Computed values

| Crystal | Space group | Theory | ω_log (r2SCAN) [meV] | λL (clean limit, r2SCAN) [nm] | Clean-limit coherence length (r2SCAN) [nm] | Relative spread of the superconducting gap Δk across the Fermi surface in r2SCAN [%] | λ⟨ω²⟩ (r2SCAN) [meV²] |
|---|---|---|---|---|---|---|---|
| Hg3Tl | No. 221 | r²SCAN | 2.9 | 45 | 204 | 18 | 20 |